Computed values

Formula & Space group & Case & Method & Remark & Result \\
\hline
PtCoSi & P4/nmm, tetragonal & - & PBEsol & - & bulk modulus 242 GPa \\
MoSi2-type FeAl₂ & - & - & PET-OMAD-S (machine-learned potential) & - & bulk modulus 147 GPa \\
YBrCl₂ & P1, triclinic & - & BEEF-vdW & - & volume 34 Å³ per atom \\
RbO₂Cl & Cmcm, orthorhombic & - & LDA & - & volume 18 Å³ per atom \\
RbLiS & P6̄m2, hexagonal & lattice fixed to that of RbLiSe & revPBE0 & - & calculated smallest direct gap 4.082 eV \\
PbBiO2I & I4mm & - & r2SCAN & - & median energy of the optical transitions 5.564 eV \\
HgGa2Se2 & C2/m & - & GW (G₀W₀@PBEsol) & - & calculated band gap 1.7 eV \\
Ag₂HgGeS₂Se₂ & Fmm2, orthorhombic & lattice fixed to that of Ag₂HgSnS₂Se₂ & r2SCAN & doubtful: the gap is so narrow that the bands may be crossed or inverted & calculated smallest direct gap 0.134 eV \\
Cu2In2SSe3 & C2 & - & r2SCAN & - & lattice constant a 12.88 Å; lattice constant b 5.728 Å; lattice constant c 5.734 Å; density 5.486 g/cm³; mean distance to the nearest neighbour 2.395 Å; β of the conventional cell 116.4 ° \\
NaLuRuH₆ & F4̄3m, cubic & - & HSE06 & - & mean electron effective mass 0.66 electron masses \\
V₄NbC₄ & I4/m, tetragonal & - & PBEsol & - & volume 10 Å³ per atom \\
ordered Rb₂S₀.₅Se₀.₅ & P4/mmm, tetragonal & - & r2SCAN & - & lowest optical phonon at the zone centre (negative if imaginary) 49.43 cm⁻¹; mean electronic relative permittivity 3.044; long-wavelength refractive index (mean over directions) 1.745; birefringence (extraordinary less ordinary index) 0.001 \\
PbCdSSe & P3m1, trigonal & - & WC & - & volume 28 Å³ per atom \\
BaMg2AuAg & Fmm2 & - & HSE06 & - & density of states within about 0.4 eV of the Fermi level 0.462 states/eV per atom \\
FeGa2Si & P63/mmc & - & PET-OMat-S (machine-learned potential) & doubtful: the cell is unstable against strain in DFT & bulk modulus 120 GPa \\
stannite Cu₂CdSiTe₄ & I4̄2m, tetragonal & - & r2SCAN & - & formation energy -0.2 eV per atom \\
CoVO₃ & R3̄, rhombohedral & - & r2SCAN & - & net magnetic moment 0.8 μB per atom \\
Ti4As5 & I4/m & - & r2SCAN & - & volume 19 Å³ per atom \\
V6RhGa & Pm-3 & - & PBEsol & without LO-TO splitting & highest zone-center phonon frequency 284 cm⁻¹ \\
MnHfF₆ & Fm3̄m, cubic & - & PET-OMat-S (machine-learned potential) & - & lowest optical phonon at the zone centre (negative if imaginary) 17.48 cm⁻¹ \\
Ca₂PtP & Amm2, orthorhombic & - & HSE06 & - & transverse speed of sound in a polycrystal 2.378 km/s; elastic Debye temperature 276.7 K \\
Na2SrSiO4 & I-42m & - & PBEsol & - & bulk modulus 75 GPa \\
Ca3WO6 & P21/c & +2.4% biaxial strain in the (100) plane & HSE06 & - & longest distance from Ca to its first shell of neighbours 2.841 Å; strain normal to the (100) plane -1.619 % \\
Sc₂ZnGeO₆ & R3̄, rhombohedral & - & HSE06 & - & density 4.976 g/cm³; mean distance to the nearest neighbour 1.948 Å; lattice constant a 5.282 Å; lattice constant c 13.42 Å; mean distance from the Sc site to its 3 nearest neighbours 2.037 Å \\
hexagonal zirconium(II) oxide & - & shear strain of +1.8% between the [0001] and [11̄00] directions & LDA & - & density of states within about 0.2 eV of the Fermi level 0.058 states/eV per atom; energy relative to the unstrained cell 1.890 meV/atom; shear stress 2.724 GPa \\
SrMg₂InZn & I4mm, tetragonal & - & PBEsol & - & lowest optical phonon at the zone centre (negative if imaginary) 83.90 cm⁻¹ \\
AgBiF4 & I41/amd & +1.6% biaxial strain in the (001) plane & PET-MAD-S 1.6 (machine-learned potential) & - & lowest optical phonon at the zone centre (negative if imaginary) 50.22 cm⁻¹ \\
Mg₂AgInSe₄ & I4̄2m, tetragonal & -0.75% biaxial strain parallel to (100) & HSE06 & - & volume 27 Å³ per atom \\
PtLiZn & I4mm, tetragonal & - & r2SCAN-L & - & calculated band gap 0.0 eV \\
Cd₂MgBeS₂Se₂ & Pm, monoclinic & - & r2SCAN+D3(BJ) & - & mean electron effective mass 0.21 electron masses \\
CoMo3 & Immm & - & LDA & - & density of states within about 0.2 eV of the Fermi level 1.242 states/eV per atom; mean Fermi velocity 2.977 10⁵ m/s; spin polarisation near the Fermi level -20.78 %; largest spin moment on one atom 0.891 μB \\
NbNi₂ & Immm, orthorhombic & +3.6% biaxial strain parallel to (001) & vdW-DF-cx & - & volume 13 Å³ per atom \\